When Ni2 Pd2 Ti1 Zr1 [Cmm2] (2 + 2 superlattice) is calculated with r2SCAN meta-GGA, the mean nearest-neighbour (NN) distance of palladium for a coordination number of 10 is 2.749 Å.